VLiTe2 [No. 187] by r²SCAN -> E_form -0.49 eV per atom
V6Hf2SiGe3 [No. 5] by r2SCAN+rVV10 (remark: doubtful: it includes the strain energy of another functional's geometry) -> E_form -0.33 eV per atom
AgLiSc2Te4 [No. 46] by MS2 (remark: doubtful: it includes the strain energy of another functional's geometry) -> E_form -1.03 eV per atom
Zn2Pt3Ti [No. 123] by PET-MAD-S 1.6 (machine-learned potential) -> E_form -0.79 eV per atom
BiAg2F8 [No. 12] by LDA (remark: doubtful: it includes the strain energy of another functional's geometry) -> E_form -1.64 eV per atom
K2BaPtO4 [I-4m2] by GGA-PBEsol (remark: doubtful: a missing or small moment may come from starting with too little spin, or none) -> E_form -1.49 eV per atom
Al5Rh2Ti [No. 8] by r²SCAN -> E_form -0.57 eV per atom
ZnCa2AsSb [No. 36] by PET-OMAD-S (machine-learned potential) -> E_form -0.91 eV per atom
Nb12As3P [No. 202] by SG4 -> E_form -0.47 eV per atom
CuFeHf3 [No. 69] by SOGGA (remark: doubtful: it includes the strain energy of another functional's geometry) -> E_form -0.13 eV per atom
ZnCu2SiS2Se2 [No. 42] by r²SCAN -> E_form -0.58 eV per atom
CuLiPt2Mn4 [No. 21] by GGA-PBEsol -> E_form -0.18 eV per atom
Co2SrSiGe [No. 107] by HSE (remark: doubtful: a missing or small moment may come from starting with too little spin, or none) -> E_form -0.26 eV per atom
Mg6S3SeTe2 [No. 8] by LDA (remark: doubtful: it includes the strain energy of another functional's geometry) -> E_form -1.22 eV per atom
Sr2Rh2Ni [Immm] by r²SCAN -> E_form -0.18 eV per atom
Sn2Cd4S3Te3 [No. 156] by r²SCAN -> E_form -0.44 eV per atom
Ga6PtNi3La [No. 38] by r²SCAN -> E_form -0.57 eV per atom
Co2NbZr2 [No. 71] by BEEF-vdW -> E_form -0.23 eV per atom
SnCd2GeAs4 [No. 39] by vdW-DF-cx (remark: doubtful: it includes the strain energy of another functional's geometry) -> E_form -0.02 eV per atom
Zn6NiMn [No. 139] by r²SCAN -> E_form -0.12 eV per atom
HfTiS4 [C2/m] by rev-vdW-DF2 -> E_form -1.58 eV per atom
TaTiScO6 [No. 163] by TPSS -> E_form -3.11 eV per atom
WTaSi4 [No. 129] by vdW-DF-cx (remark: doubtful: it includes the strain energy of another functional's geometry) -> E_form -0.42 eV per atom
Cd6SSe2Te3 [No. 12] by r²SCAN -> E_form -0.50 eV per atom